When zinc-blende GaAs is calculated with a calculation of effective masses (r²SCAN on HSE06's structure, without spin-orbit coupling), the electron mass in the lightest direction is 0.06 mₑ, the electron mass in the heaviest direction is 0.06 mₑ, the density-of-states mass of the electrons is 0.05 mₑ, the electrons' distance to the next band at their edge is 3.14 eV, the electrons' least distance to the next band, among the states near their edge is 3.02 eV and the mean hole mass is 0.36 mₑ. In experiments on it, the electron mass is 0.065 m_e (298 K) and the hole mass is 0.5 m_e (averaged).
When Be2Zr2SiB in Cmmm, no. 65 (NM calculation) is calculated with r2SCAN, the energy of formation is -0.7 eV/atom.
We ran PBEsol on Ag2Na in Fd-3m, no. 227 and found that its logarithmic mean energy of the phonons that couple is 9.9 meV and its product of λ and the phonons' mean square energy is 28 meV².
When Zn2In(BO3)Cl2 in R3 is calculated with r2SCAN, the density is 3.16 g/cm³, the energy above competing phases is 17 meV/atom and the cohesive energy is 4.24 eV/atom.
We ran HSE06 on H20Si17O7F14 in P1, no. 1 and found that its theoretical band gap is 4.6 eV.
We ran r²SCAN, from the Fermi surface on In3Zr in I4/mmm, no. 139 and found that its mean plasma frequency is 4.13 eV.
We ran r²SCAN+rVV10 on Y9C4OI8 in Pmmn and found that its theoretical band gap is 0.0 eV.
We ran r2SCAN on Na3BO3 in P21/c, no. 14 (remark: without LO-TO splitting) and found that its top optical phonon is 1282 cm-1.
We ran r²SCAN+rVV10 on SnZrO4 in Pmn21, no. 31 and found that its density-of-states mass of the electrons is 0.43 mₑ, its electron mass in the lightest direction is 0.37 mₑ, its electron mass in the heaviest direction is 0.56 mₑ, its electrons' distance to the next band at their edge is 1.27 eV, its density-of-states mass of the holes is 1.74 mₑ and its hole mass in the lightest direction is 1.66 mₑ.
When SnCl2F2 in Immm, no. 71 is calculated with rev-vdW-DF2, the density is 3.14 g/cm³ and the energy above competing phases is 91 meV/atom.
We ran r²SCAN+rVV10 on Lu2H3Br2 in R-3m, no. 166 and found that its net moment is 0.0 μB/atom.
We ran AMSET without the carriers' screening of phonons (r²SCAN's bands fitted to HSE06's, with spin-orbit coupling) on Au3NbTe4 in P-43m (temperature: 300, bands: hse06, carriers: electrons, doping: 19) and found that its mobility of electrons at 300 K by AMSET is 23 cm²/(V s), its mobility of electrons at 300 K by AMSET along the second-best axis is 23 cm²/(V s), its share of polar phonons in the pure crystal's scattering of electrons at 300 K is 82 %, its rate at which polar phonons scatter electrons in the pure crystal at 300 K is 36.4 per ps, its mobility with 10¹⁹ electrons per cm³ at 300 K by AMSET is 14 cm²/(V s) and its conductivity with 10¹⁹ electrons per cm³ at 300 K by AMSET is 23 S/cm.
When Sn4PtPd in P4/mmm, no. 123 is calculated with phonons alone in r²SCAN, at 300 K, the mean free path of electrons at 300 K in r2SCAN is 13.0 nm.
When PbP2O7 in P212121, no. 19 (compare: mixture) is calculated with RPBE, the volume in RPBE is 15.35 Å³ per atom and the formation energy in RPBE is -1.566 eV per atom.
When Bi2IrCoZr2 in P-4m2, no. 115 is calculated with r²SCAN+rVV10, the net moment is 0.0 μB/atom.
We ran r2SCAN on Al2AcSi2 in P-3m1, no. 164 and found that its energy of formation is -0.4 eV/atom.